When trigonal ordered Al₀.₅Ga₀.₅Sb (#156) is calculated with MACE-MPA-0 (machine-learned potential) (remark: doubtful: the cell and its end members may not have kept one structure), the mixing enthalpy with respect to P63mc AlSb and P63mc GaSb is -4.416 meV atom⁻¹.